Simulation summary

SrNiCuGa intermetallic in R3m, rhombohedral was studied in PET-OMat-S (machine-learned potential), where its minimum optical phonon frequency ω_min at the Γ point (imaginary modes negative) equals 71.47 cm^-1.
Within r²SCAN, CdAs₂ (cadmium arsenide) in I4₁22, tetragonal is found to have a minimum optical phonon frequency ω_min at the Γ point (imaginary modes negative) of 51.37 cm^-1.
Within PBEsol+D4, Na₆OTe₂ in P3̄m1, trigonal is found to have a minimum optical phonon frequency ω_min at the Γ point (imaginary modes negative) of 44.53 cm^-1, a direction-averaged optical dielectric constant of 5.037, a long-wavelength index of refraction (isotropic average) of 2.244 and an optical birefringence (extraordinary minus ordinary) of 0.042.
Within SevenNet-l3i5+D3(BJ) (machine-learned potential), In₄GaP₂Sb₃ in R3m, rhombohedral (+2% (0001) biaxial strain) is found to have a minimum optical phonon frequency ω_min at the Γ point (imaginary modes negative) of 21.71 cm^-1.
Co₂N (cobalt nitride) in Pnnm, orthorhombic ([001], [100] shear strain component = +5.4%) was studied in vdW-DF-C09, where its minimum optical phonon frequency ω_min at the Γ point (imaginary modes negative) equals 106.7 cm^-1.
LaCuC2 in Cmcm was studied in PET-OMat-S (machine-learned potential), where its minimum optical phonon frequency ω_min at the Γ point (imaginary modes negative) equals -209.0 cm^-1.
Within PET-MAD-S 1.6 (machine-learned potential), Cu₂CdGeSSe₃ in Cm, monoclinic (at 2 GPa) is found to have a minimum optical phonon frequency ω_min at the Γ point (imaginary modes negative) of 43.35 cm^-1.
Ca₃Hf₂O₇ (calcium hafnium oxide) in I4/mmm, tetragonal was studied in PBEsol, where its minimum optical phonon frequency ω_min at the Γ point (imaginary modes negative) equals -151.4 cm^-1, its direction-averaged optical dielectric constant equals 4.323, its long-wavelength index of refraction (isotropic average) equals 2.079 and its optical birefringence (extraordinary minus ordinary) equals 0.031.